crystal & symmetry & case & method & mean density of states in a window of roughly ±0.4 eV centred on E$_{F}$ [states/eV per atom] \\
\hline
L12 Pt3Ag & Pm-3m & As substituting for Ag, 1 in 8 & r²SCAN & 0.784 \\
MgPd2Cu & P4/mmm & Pt substituting for Pd, 1 in 16 & PBEsol & 0.271 \\
rhombohedral PtCu$_{6}$ & R$\bar{3}$m & Ag$_\text{Pt}$ defect, on 1 of 4 sublattice sites & PBEsol & 0.304 \\
tetragonal Mg$_{4}$IrCu & P4/mmm & neutral Cu$_\text{Mg}$ defect (13-fold site), periodic cell with 24 atoms & r2SCAN+SOC & 0.314 \\